Sr5Si4 in C2/m; DFT-PBEsol; Debye temperature from elastic wave velocities 293.6 K
Sc2TiZn6 in P6/mmm; PBEsol+DMFT; largest persistent d-electron local moment in the paramagnet 0.626 μB; highest instantaneous on-site magnetic moment of the d electrons 1.832 μB; ratio of the quasiparticle effective mass to the band mass 1.287
Y2HfO5 in Cmcm, (001) surface, 16.1 Å film; MACE-MPA-0 (machine-learned potential); surface formation energy 1.32 J/m²
Cs2AsPS6 in Imm2; DFT (r2SCAN); E_f -0.75 eV/atom
ScVO3 in R-3, (11-20) surface plane, 10.3 Å thick film; DFT-PBEsol; work function 3.70 eV
ThOI2 in R3m, sheet, 1 layer; r2SCAN+D3(BJ)-ATM; energy of cleavage 0.20 J/m²
Al2NP in Pmc21, (110) surface plane, 12.0 Å thick film; DFT (r2SCAN); CBM depth below vacuum 3.47 eV
Pt2GeBi in Pbcm, (010) surface, 3.6 Å film; DFT (r2SCAN); work function 4.71 eV
Mn4Ir2Rh4Pt2AlGa3 in Fmm2; hybrid DFT (HSE06) (remark: doubtful: it includes the strain energy of another functional's geometry); E_f -0.84 eV/atom
Mg3Ir2CuIn3 in P-62m; DFT-PBEsol; Hill shear modulus 44.66 GPa; Young's modulus (Voigt–Reuss–Hill average) 117.2 GPa; C11 183.1 GPa; C12 82.78 GPa; C13 73.99 GPa; C33 125.5 GPa
ZrTiNi2Ge2 in R3m, (11-20) surface, 6.0 Å film; DFT (r2SCAN); mean nearest-neighbor separation 2.400 Å; film thickness measured between the outermost atomic centers 4.188 Å; smallest interatomic separation 2.346 Å
gallium selenide, free-standing 2D crystal; SCAN; CBM depth below vacuum 3.79 eV
YScGa in P4/nmm; DFT-PBEsol; E_f -0.47 eV/atom
Hf3Zr2CN4 in R3m; HSE12s; density of electronic states g(E) within roughly 0.4 eV on either side of the Fermi level 0.240 states/eV per atom
K2NiTe2 in C2/m; DFT-PBEsol; K_0 26 GPa
Ca2Ti2SO5 in Fmm2; DFT (r2SCAN); E_f -3.15 eV/atom